Computed values

Within vdW-DF-cx, FrCsKNbO4 (space group I-4) is found to have a volume per atom of 23.7 Å3/atom.
AlB2-type WB2 (space group P6/mmm) was studied in HSE06, where its average DOS within approximately ±0.4 eV of the Fermi level equals 0.352 states/eV per atom.
Within PBEsol, the Pd6ZnSi (100) surface (space group I4/mmm) (slab thickness = 6.1 Å) is found to have a work function φ of 5.11 eV.
Within WC, a bromine atom occupying an oxygen lattice site (Br_O) in beta-cristobalite SiO2 (space group I-42d) (1-in-16 replacement) is found to have a total magnetization of the cell of 1 μB and a maximum atom-resolved spin moment of 0.311 μB.